Simulation summary

harmonic transition-state theory on RPBE//rev-vdW-DF2 run on dissociation of adsorbed Ta(CH3)Cl2 into Ta(CH3)Cl* and Cl* on Al-terminated Al3Ta(110) finished: log10 k_fwd (s⁻¹) at 200 °C = 9.2, log10 k_fwd (s⁻¹) at 300 °C = 9.9, log10 k_fwd (s⁻¹) at 400 °C = 10.4, log10 kb (s⁻¹ per site, unit coverages) at 300 °C = 8.6
PBE0-D3(BJ)//ωB97X-D3(BJ) run on F-loss channel forming IrCl⁻ in DEA to gaseous IrFCl (remark: not checked against measurements; a ground state's spin is unsure) finished: thermodynamic energy threshold E_thr at 0 K = 2.76 eV